Simulation summary

At the ωB97M-V//r²SCAN+rVV10 level, the ligand transfer F* + AlCl2(CH3) → Cl* + AlFCl(CH3), which hands Cl to a top Zr atom (originally bonded to 5 F and 3 O) on fluorinated monoclinic ZrO2(-111), with 18.0 F per nm² (1.33 nm² cell) (remark: r2SCAN+rVV10 missed its lab check on barriers; a higher saddle may lie on the way; the barrier may be largely the molecule's release from another site; the starting site has a lower form; the surface is metastable, as it has a lower form) shows a reaction barrier with respect to the adsorbed reactant of 0.54 eV, a TS energy relative to separated reactants of -0.91 eV and a reverse reaction barrier with the products still adsorbed of 0.55 eV.

According to RPBE//r²SCAN+rVV10, the etch step (*Si)Si(OH)3 + H2O(g) → *SiH + Si(OH)4(g) (H2O breaking the last Si-Si back bond; once the site has reacted with 2 H2O) on hydrogen-passivated Si₀.₅Ge₀.₅(100)-2×1 surface with a single H bonded to every dimer atom (at the Si that starts bonded to O at 1.63, O at 1.64, O at 1.64 and Si at 2.35 Å, whose 2.35 Å bond breaks, 1.22 nm² cell) (remark: r2SCAN+rVV10 missed its lab check on barriers; one random arrangement of the alloy) has a reaction barrier measured from the adsorbed initial state of 1.36 eV and a barrier height relative to the separated reactants of 1.17 eV.

At the HSE06-D3(BJ)//r²SCAN+rVV10 level, the reaction SiH2Br2(g) → SiH2Br* + Br* (dissociative adsorption) at the two atoms of one dimer (bare Ge and bare Ge) on Ge(001)-(2×1):H surface, apart from the reacting sites (2.56 nm² cell) (remark: r2SCAN+rVV10 missed its lab check on barriers; a barrierless path may exist) shows an activation energy with respect to the adsorbed reactant of 0.16 eV, a transition state energy with respect to the isolated reactants of -0.46 eV, a reverse barrier of 1.52 eV and an energetic span of the reaction path (largest rise from any state to a later one) of 0.16 eV.

According to r²SCAN+rVV10, the reaction Cl* + H* → HCl(g) (recombinative desorption) at two bonded surface atoms (In-Cl and P-H) on otherwise unpassivated InP(110) surface (1.47 nm² cell) (remark: this method missed its lab check on barriers) has an activation barrier of 1.35 eV, a reverse activation barrier measured from the adsorbed final state of 0.18 eV and an overall activation energy, largest rise from any state to a later one, with desorption included of 1.53 eV.

According to HSE06-D3(BJ)//r²SCAN+rVV10 with a CCSD(T) cluster correction, the reaction O-H* + O-Al(OH)2* → (O)2Al(OH)* + H2O (condensation; following O-H* + AlMe3 → O-AlMe2* + CH4 and then O-AlMe2* + H2O → O-AlMe(OH)* + CH4 and then O-AlMe(OH)* + H2O → O-Al(OH)2* + CH4; the grafted Al is bonded to one O and one OH of the surface) on a-SiO₂ (4.1 OH/nm²) (1.45 nm² cell) (remark: not checked against measurements; one patch of a glass that a learned potential made) has an activation energy of 0.73 eV, an E(TS) − E(adsorbed products) of 0.70 eV and an overall activation energy (maximum energy increase from any state to any later state, including desorption) of 1.52 eV.

According to HSE06-D3(BJ)//r²SCAN+rVV10, the etch step (*Si)2(*SiH)Si(NH2) + HBr(g) → (*Si)2(*SiH)SiBr + NH3(g) (HBr replacing NH2) on NH₂/H-terminated Si(100)-(2×1) (one of each per dimer, all NH₂ on one side of the row) (1.18 nm² cell) (remark: r2SCAN+rVV10 missed its lab check on barriers; a higher saddle may lie on the way; a lower path may exist; the saddle covers only a later part of the step) has a reaction barrier measured from the adsorbed initial state of 0.50 eV and a barrier height relative to the separated reactants of -0.63 eV.

According to rev-vdW-DF2//r²SCAN+rVV10, the reaction CoCp(CO)2 → Co(C5H5)(CO)* + CO* (dissociative adsorption) on bare Ta(110) (1.23 nm² cell) (remark: r2SCAN+rVV10 missed its lab check on barriers; a structure isn't fully relaxed) has an activation energy with respect to the adsorbed reactant of 0.37 eV and a transition state energy with respect to the isolated reactants of -5.41 eV.

At the ωB97M-V//r²SCAN+rVV10 level, the etch step *TiF + HF(g) → *TiF-F + H (on 1 O) (HF splitting its H-F bond; once the site has reacted with 1 HF) on uncovered (110) surface of TiO₂ in the rutile structure (1.15 nm² cell) (remark: not checked against measurements; a higher saddle may lie on the way; sensitive to the slab's thickness) shows a reaction barrier with respect to the adsorbed reactant of 0.94 eV, a TS energy relative to separated reactants of 0.10 eV and a reverse barrier of 0.32 eV.